Calculated properties

r²SCAN with semicore states gives an O atom (bonded to 2 In and 2 Zn at 1.95 to 2.22 Å) in amorphous In-Zn oxide (In:Zn = 1:3) (defect-free, quenched sample 1) (remark: such values missed their lab check; a learned potential made the glass) a ¹⁷O QCC (C_Q) of -1.77 MHz. HSE06 (partly with r²SCAN force constants) + T-matrix gives a Cu substitutional on C (CuC) in 3C-silicon carbide [F-43m] (q = +3, Cu displaced from the lattice site on relaxation, similar to a vacancy–interstitial complex) (remark: not checked against measurements; the defect's scattering is probably a little low; a weak resonance can come from the cell's size; from a small supercell, whose images affect the defect strongly) a phonon frequency at the scattering resonance of 3.8 THz. r²SCAN gives an O atom (bonded to 1 Ga and 2 Zn; 3.06 Å from the defect) at an O vacancy (charge 0; the missing O was bonded to 3 In; nearest metals In at 1.9 Å, In at 2.0 Å, In at 2.1 Å, Zn at 2.9 Å and Ga at 3.4 Å) in amorphous InGaZnO4 generated with a cooling rate of 3 K/ps (remark: such values missed their lab check; a learned potential made the glass) a ¹⁷O QCC (C_Q) of 5.20 MHz and a quadrupolar asymmetry of 0.28. scalar-relativistic Hartree-Fock gives the isolated neutral Ti–Rh diatomic system (lowest-lying state found, measured from the free-atom dissociation limit) (remark: not checked against measurements) a pair potential V(r) at r = 0.25 Å of 10188.3 eV, a pair potential V(r) at r = 0.3 Å of 6751.0 eV, a pair potential V(r) at r = 0.35 Å of 4519.9 eV, a pair potential V(r) at r = 0.4 Å of 3156.4 eV, a pair potential V(r) at r = 0.45 Å of 2273.1 eV and a pair potential V(r) at r = 0.5 Å of 1674.2 eV.